Calculated properties

PET-MAD-S 1.6 (machine-learned potential) gives a (11-20)-oriented surface of In3Te (R-3m) (4.1 Å film) a surface energy of 0.34 J/m2.
PET-MAD-S 1.6+D3(BJ) (machine-learned potential) predicts that a (001)-oriented surface of Sr2OPo (P4/nmm) (9.5 Å film) has a surface energy of 0.36 J/m2.
r²SCAN gives a (100)-oriented surface of Fe2PdNi2 (P4/mbm) (13.5 Å film) (remark: doubtful: it includes the strain energy of another functional's geometry) a surface energy of 2.06 J/m2.
HSE06 predicts that a (110)-oriented surface of IrNi3 (P4/mmm) (7.3 Å film) (remark: doubtful: it includes the strain energy of another functional's geometry) has a surface energy of 1.78 J/m2.